r²SCAN run on orthorhombic plutonium in Fddd, (0 1 0) facet, 9.7 Å thin film finished: density of states within about 0.2 eV of the Fermi level = 2.526 states/eV per atom
r2SCAN+D3(BJ) run on tetragonal Al₃RhRu₂ in P4/mmm finished: density of states within about 0.2 eV of the Fermi level = 0.592 states/eV per atom
HSE run on RuMo₂Nb₃, (010) thin film, ~14 Å thick ({110} of the parent cubic lattice), outermost Ru replaced by Ag finished: density of states within about 0.2 eV of the Fermi level = 0.475 states/eV per atom
HISS run on trigonal Ru₃Zr₂Hf in P3̄m1, (101̄0) facet, 3.9 Å thin film finished: density of states within about 0.2 eV of the Fermi level = 0.613 states/eV per atom
HSE run on D023 Ag₃Mg finished: density of states within about 0.2 eV of the Fermi level = 0.208 states/eV per atom
BEEF-vdW run on SnTiNb2S8 in C2, sheet, 1 layer finished: density of states within about 0.2 eV of the Fermi level = 0.387 states/eV per atom
GGA-PBEsol run on orthorhombic Ga₃PtSr in Cmcm, (1 0 0) facet, 12.6 Å thin film (remark: doubtful) finished: density of states within about 0.2 eV of the Fermi level = 0.382 states/eV per atom
r2SCAN+rVV10 run on NbCoSi in P4/nmm, (001) surface, 12.3 Å film finished: density of states within about 0.2 eV of the Fermi level = 0.455 states/eV per atom
TASK run on indium bismuthide, (010) thin film, slab thickness of about 8 Å, surface indexed in the ordered cell (remark: doubtful: the run may have ended in a false, metastable or unconverged electronic or spin state) finished: density of states within about 0.2 eV of the Fermi level = 0.551 states/eV per atom
optPBE-vdW run on rhombohedral PdPtCo₃ in R3m, (112̄0) facet, 6.6 Å thin film finished: density of states within about 0.2 eV of the Fermi level = 1.131 states/eV per atom, spin polarisation near the Fermi level = -65.53 %, largest spin moment on one atom = 1.979 μB
rev-vdW-DF2 run on rhombohedral AlZnCu₂Sc₄ in R3̄m, (112̄0) facet, 11.6 Å thin film finished: density of states within about 0.2 eV of the Fermi level = 0.960 states/eV per atom
GGA-PBEsol run on hexagonal PtTmP in P6̄m2, (112̄0) facet, 4.1 Å thin film finished: density of states within about 0.2 eV of the Fermi level = 3.075 states/eV per atom, spin polarisation near the Fermi level = -85.10 %, largest spin moment on one atom = 1.371 μB
GGA-PBEsol run on tetragonal Ga₅MoSc₂ in I4mm, (1 0 0) facet, 9.2 Å thin film finished: density of states within about 0.2 eV of the Fermi level = 0.656 states/eV per atom
LDA (VWN) run on orthorhombic Rh₅V in Cmmm, (0 1 0) facet, 5.6 Å thin film finished: density of states within about 0.2 eV of the Fermi level = 0.979 states/eV per atom
GGA-PBEsol run on Sr3Mg2Al4 in C2/m, (110) surface, 8.8 Å film finished: density of states within about 0.2 eV of the Fermi level = 0.592 states/eV per atom
GGA-PBEsol run on Cu₅Pd₆Ta, (010) thin film, ~12 Å slab cut parallel to {110} of the tetragonal parent structure, with Ni occupying the outermost Cu sites (remark: doubtful) finished: density of states within about 0.2 eV of the Fermi level = 0.739 states/eV per atom, largest spin moment on one atom = 0.452 μB
GGA-PBEsol run on trigonal Al₃NbTi₂ in P3̄m1, (112̄0) facet, 6.8 Å thin film finished: density of states within about 0.2 eV of the Fermi level = 1.001 states/eV per atom
HSE run on RhPt2Zn in I4/mmm, (100) surface, 7.7 Å film finished: density of states within about 0.2 eV of the Fermi level = 0.433 states/eV per atom, spin polarisation near the Fermi level = -17.51 %, largest spin moment on one atom = 0.797 μB
LDA run on SrAu3 in R-3m, (11-20) surface, 9.3 Å film finished: density of states within about 0.2 eV of the Fermi level = 0.292 states/eV per atom
GGA-PBEsol run on tetragonal CuFe₄Hf₅ in P4/mmm, (1 0 1) facet, 6.1 Å thin film finished: density of states within about 0.2 eV of the Fermi level = 0.840 states/eV per atom
WC run on trigonal Ni₂Co in P3̄m1 finished: density of states within about 0.2 eV of the Fermi level = 1.165 states/eV per atom, mean Fermi velocity = 3.140 10⁵ m/s, spin polarisation near the Fermi level = -73.32 %, largest spin moment on one atom = 1.658 μB
GGA-PBEsol run on tetragonal SnMgP in P4/nmm, (1 0 0) facet, 13.1 Å thin film (remark: doubtful) finished: density of states within about 0.2 eV of the Fermi level = 0.301 states/eV per atom
r2SCAN+SOC run on Y2PdGe in P21/m, (110) surface, 10.0 Å film finished: density of states within about 0.2 eV of the Fermi level = 0.742 states/eV per atom
HISS run on cubic AgAuScY in F4̄3m, (1 1 0) facet, 7.4 Å thin film finished: density of states within about 0.2 eV of the Fermi level = 0.665 states/eV per atom
LDA run on tetragonal CuFeHf₂ in P4/mmm finished: density of states within about 0.2 eV of the Fermi level = 0.874 states/eV per atom, mean Fermi velocity = 2.972 10⁵ m/s, largest spin moment on one atom = 0.136 μB
r²SCAN run on rhombohedral Al₂CoFe₄ in R3̄m, (0001) facet, 5.8 Å thin film finished: density of states within about 0.2 eV of the Fermi level = 0.825 states/eV per atom, spin polarisation near the Fermi level = -54.98 %, largest spin moment on one atom = 2.906 μB
PBEsol+SOC run on AgAuMg₂, (110) thin film, slab thickness of about 9 Å finished: density of states within about 0.2 eV of the Fermi level = 0.338 states/eV per atom
HSE run on LaRuAsO in P4/nmm finished: density of states within about 0.2 eV of the Fermi level = 0.159 states/eV per atom
HSE12s run on trigonal Pd₆La₂B in P3̄m1 finished: density of states within about 0.2 eV of the Fermi level = 0.213 states/eV per atom
r2SCAN+rVV10 run on Fe3As in Pm-3m, (111) surface, 8.3 Å film finished: density of states within about 0.2 eV of the Fermi level = 0.620 states/eV per atom, spin polarisation near the Fermi level = -52.60 %, largest spin moment on one atom = 3.014 μB
r2SCAN+rVV10 run on tetragonal Ni₅Sc₄Ca in P4/mmm finished: density of states within about 0.2 eV of the Fermi level = 0.592 states/eV per atom
GGA-PBEsol run on cubic Au₂ScMg in Fm3̄m, (1 1 0) facet, 9.3 Å thin film finished: density of states within about 0.2 eV of the Fermi level = 0.604 states/eV per atom